- monoclinic intermetallic Sc6Pd5In (No. 12), neutral vacant Sc site (next to 1 In, 7 Pd and 6 Sc), 24-atom cell: HSE03 density of states within about 0.4 eV of the Fermi level 0.590 states/eV per atom
- orthorhombic intermetallic Nb3V5Pd (No. 44): r²SCAN density of states within about 0.4 eV of the Fermi level 1.053 states/eV per atom, energy of mixing from Nb8Pd and V8Pd in the I4/mmm structure 53.74 meV/atom
- Ti5V3Al2N6 (P3m1), Bi substituting for Ti (site 2 of 5), 5% Bi: mBEEF density of states within about 0.4 eV of the Fermi level 0.517 states/eV per atom
- Ti4N2PSb (P-6m2), Se substituting for P, 1 in 4: GGA-PBEsol density of states within about 0.4 eV of the Fermi level 0.536 states/eV per atom
- rock-salt NbC (Fm-3m), Sb substituting for Nb, 1 in 16: optB88-vdW density of states within about 0.4 eV of the Fermi level 0.354 states/eV per atom
- monoclinic intermetallic Au8Al (No. 12), neutral interstitial C atom, 27-atom cell: r²SCAN (remark: doubtful: the cells may differ in a second way, such as a distortion that only some of them made, so their differences needn't come from the stated change) density of states within about 0.4 eV of the Fermi level 0.289 states/eV per atom
- Ca2Pt2SiGe5 (Amm2): r²SCAN density of states within about 0.4 eV of the Fermi level 0.300 states/eV per atom
- hexagonal intermetallic GdAgIn (No. 189): GGA-PBEsol density of states within about 0.4 eV of the Fermi level 1.062 states/eV per atom, spin polarisation near the Fermi level -50.32 %, largest spin moment on one atom 6.808 μB